DFT results

Task: estimate the vdW-DF3-opt2 result for SrNiAgGe(100) (space group P4/nmm) (5.9 Å film).
Answer: N(E) within ~0.2 eV of E_F 0.375 states/eV per atom

Task: estimate the DFT (r2SCAN) result for B substituting for Co in delafossite PdCoO2 (space group R-3m) (1 in 7).
Answer: N(E) within ~0.4 eV of E_F 0.200 states/eV per atom

Q: What does r2SCAN+rVV10 give for ordered W0.25Mo0.75Se2 (space group Imm2)?
A: The a is 3.305 Å, the cell parameter along the b axis is 26.21 Å and the c is 5.724 Å.

Task: estimate the DFT (r2SCAN) result for Rb2OsCl4Br2(101) (space group I4/mmm) (11.6 Å film).
Answer: magnetic moment per atom 0.2 Bohr magnetons per atom

Q: What does DFT (PBEsol) give for Ti3TaIn2 (space group P-3m1)?
A: The bulk modulus K is 131 GPa.

Q: What does r2SCAN+D3(BJ) give for ZrSnS4 (space group P1)?
A: The a is 3.655 Å, the cell parameter along the b axis is 6.416 Å and the c is 12.42 Å.

Q: What does r2SCAN+SOC give for Pd4Cu3Sn2(100) (space group C2/m) (8.0 Å film) (remark: doubtful: it includes the strain energy of another functional's geometry)?
A: The surface energy γ is 1.4 J/m2.

Q: What does DFT (PBEsol) give for the (001) surface of MoRu6Al5 (space group Immm) (19.0 Å film)?
A: The calculated band gap E_g is 0.0 eV.

Task: estimate the AM05 result for Au at the Pd position (AuPd) in Mg2YPd (space group Cmcm) (1 in 6) (remark: doubtful: it includes the strain energy of another functional's geometry).
Answer: substitutional energy 0.0 eV

Q: What does PET-OMat-S (machine-learned potential) give for a neutral Al vacancy (site 6 of 7) in Al7P6As (space group R3m) (56-atom cell, from the pure elements)?
A: The formation energy is 4.8 eV.

Task: estimate the r2SCAN+rVV10 result for a neutral N vacancy in CoCNO2H5Cl2 (space group C2/c) (48-atom cell) (remark: doubtful).
Answer: calculated largest energy gap near the Fermi level 0.888 eV and calculated highest occupied to lowest unoccupied eigenvalue gap 0.088 eV

Q: What does r2SCAN+rVV10 give for Al2InAs3 (space group Cmc21) (remark: doubtful)?
A: The m_e* is 0.14 m0.

Task: estimate the hybrid DFT (HSE06) result for PtRh4 (space group I4/m).
Answer: calculated band gap E_g 0.0 eV

Q: What does DFT (PBEsol) give for the (110) surface of Sc4PdGa3 (space group P4/mmm) (9.4 Å film)?
A: The calculated band gap E_g is 0.0 eV.

Q: What does r2SCAN+SOC give for Au at the Rh position (AuRh) (11-fold site) in NbRh5Si (space group P4/mmm) (1 in 20)?
A: The N(E) within ~0.4 eV of E_F is 0.658 states/eV per atom.

Task: estimate the MACE-MPA-0 (machine-learned potential) result for Fe4Pt4Ni (space group I4/mmm).
Answer: ΔE_f -0.1 eV per atom

Q: What does DFT (r2SCAN) give for Ca2MgZnBi4 (space group C2) (remark: doubtful)?
A: The N(E) within ~0.4 eV of E_F is 0.127 states/eV per atom.

Q: What does DFT (r2SCAN) give for MgAs2 (space group Cmce)?
A: The ΔE_f is -0.4 eV per atom.

Task: estimate the SG4 result for α-vanadium pentoxide(100) (3.5 Å film) (remark: doubtful: it includes the strain energy of another functional's geometry).
Answer: surface energy γ 0.4 J/m2

Q: What does r2SCAN+rVV10 give for Se at the Cd position (SeCd) in B1 cadmium sulfide (1 in 27)?
A: The substitutional energy is 2.8 eV.

Task: estimate the PBEsol+DMFT result for FeCo2PdNi4 (space group Pmmm).
Answer: largest local d moment surviving at long times in the paramagnet 2.317 μB and maximum instantaneous local moment of a d shell 2.634 μB

Task: estimate the hybrid DFT (HSE06) result for the (110) surface of CaLaNiCu (space group Amm2) (8.5 Å film).
Answer: N(E) within ~0.2 eV of E_F 0.557 states/eV per atom

Task: estimate the r2SCAN+SOC result for the (110) surface of Au4Sn2Bi3 (space group C2/m) (7.9 Å film).
Answer: N(E) within ~0.2 eV of E_F 0.375 states/eV per atom

Q: What does DFT (PBEsol) give for Pb4SnSeTe4 (space group I4mm)?
A: The volume is 32 Å³/atom.

Q: What does rSCAN give for Ge at the As position (GeAs) (site 6 of 6) in InGa3Al2As6 (space group P1) (1 in 12) (remark: doubtful: it includes the strain energy of another functional's geometry)?
A: The substitutional energy is 1.9 eV.

Q: What does DFT (r2SCAN) give for the (010) surface of Ag3BrI2 (space group Imm2) (6.7 Å film)?
A: The ionization potential (IP) is 6.1 eV.

Task: estimate the DFT (PBEsol) result for a (11-20) film of CaLa2P (about 8 Å thick (on the ordered crystal's own axes), with Sr for the outermost Ca).
Answer: average nearest-neighbour interatomic distance 3.060 Å, thickness d from the bottommost to the topmost atom 6.093 Å and distance from a substituent to the closest unsubstituted atom of the slab 3.947 Å

Q: What does MACE-MPA-0 (machine-learned potential) give for Cs3TaO4 (space group I-42m)?
A: The volume is 28 Å³/atom.

Task: estimate the PET-OMat-S (machine-learned potential) result for a neutral Hf monovacancy (VHf) in ordered Hf0.5Ti1.5C (space group P63/mmc) (48-atom cell, from the pure elements).
Answer: formation energy 2.0 eV

Task: estimate the hybrid DFT (HSE06) result for AgZn2GaS4(100) (space group I-42m) (11.0 Å film).
Answer: surface energy γ 0.7 J/m2

Q: What does hybrid DFT (HSE06) give for Co2Hf3Si4 (space group C2/m) (remark: doubtful: it includes the strain energy of another functional's geometry)?
A: The ΔE_f is -0.7 eV per atom.

Task: estimate the DFT (r2SCAN) result for the (100) surface of Ca2Ni2GaC (space group Immm) (8.0 Å film).
Answer: N(E) within ~0.2 eV of E_F 0.686 states/eV per atom